First-principles data

r²SCAN+rVV10 predicts that the (011) surface of I10IrY6 (P-1) (terminated by I over I (out of YI), I, Y (out of YI), Y and Y) has a surface formation energy of 0.23 J/m2. r²SCAN with HSE06 band edges gives an In vacancy (V_In) in AgInS5Zn3 (P1) (site 1a at 0.5 0.74 0.2) (remark: further charges may be stable) a double donor level (2+/1+) above Ev of 0.14 eV, a double donor level (2+/1+) below Ec of 2.27 eV, a transition level (1+/1-) above Ev of 0.89 eV, a transition level (1+/1-) below Ec of 1.52 eV, a triple acceptor level (2-/3-) above Ev of 1.72 eV and a triple acceptor level (2-/3-) below Ec of 0.69 eV. hybrid DFT (HSE06) gives Y on La's site next to a vacancy of La in hexagonal La2O3 (P-3m1) (remark: a level of Y_La(-1) may be missing) a pairing energy for n-type limit, EF = Ec (positive means attraction) of -0.15 eV. hybrid DFT (HSE06) predicts that an O vacancy (V_O) in Al2O7Si2 (C2/m) (site 2c at 0 0 0.5) (remark: further charges may be stable; The perfect crystal gains by a distortion that a defect or a carrier set off in another calculation, so it is probably unstable at 0 K, and these numbers are for the undistorted form) has a transition level (2+/0) above Ev of 3.93 eV and a transition level (2+/0) below Ec of 3.36 eV. r²SCAN with HSE06 band edges predicts that an O vacancy (V_O) in KLaNaNbO5 (P4/nmm) (site 8j at 0.02 0.02 0.68, in the growth that favours it most) (remark: further charges may be stable) has a midgap formation energy of -1.12 eV. DFT (r2SCAN) gives a neutral V vacancy in Ti2V3Fe (R-3m) (V-rich) an energy of formation with atoms fixed at their unrelaxed positions of 3.10 eV and a change in total magnetic moment of 0.0 Bohr magnetons. r²SCAN+rVV10 with HSE06 band edges gives substitutional Mg on the Al site (Mg_Al) in AlInTe3 (Cc) a number of unpaired electrons in the 0 charge state of 1 and a number of unpaired electrons in the -1 charge state of 0.00. r²SCAN with HSE06 band edges predicts that an As vacancy (V_As) in WZ AlAs (remark: further charges may be stable) has a number of unpaired electrons in the +3 charge state of 0.00, a number of unpaired electrons in the +1 charge state of 0.00, a number of unpaired electrons in the 0 charge state of 1, a number of unpaired electrons in the -1 charge state of 0.00, a number of unpaired electrons in the -2 charge state of 1 and a number of unpaired electrons in the -3 charge state of 0.00. DFT (r2SCAN) gives the (001) surface of RuAs (Pnma) (ending in As over Ru) a magnetic moment within the atomic spheres of the uppermost Ru atoms of 0.01 Bohr magnetons. DFT (r2SCAN) gives the (100) surface of CaGa2O4 (Pna21) (terminated by 3 O over CaO) a surface formation energy of 1.41 J/m2. DFT (r2SCAN) gives a random alloy of Zr0.233Y0.767N (Fm-3m) an average first-neighbour Zr–N interatomic distance of 2.33 angstrom and an average first-neighbour Y–N interatomic distance of 2.43 angstrom. DFT (r2SCAN) predicts that the (100) surface of antiperovskite CCo3Mg (terminated by Co2C over MgCo) has a work function φ of 4.83 eV.